Simulation summary

At the r2SCAN-D4//ωB97X-D3(BJ) level, the reactant complex of the gas-phase reaction Si(OCH3)3(CH2CH2CH3) + Si(OH)(OSiH3)3 → Si(OCH3)2(CH2CH2CH3)(OSi(OSiH3)3) + CH3OH (singlet; second reactant: a molecular model of a lone silanol; surface modeled: silica) (remark: not checked against measurements) shows an enthalpy at 298 K relative to the separated reactants of -53.0 kJ/mol.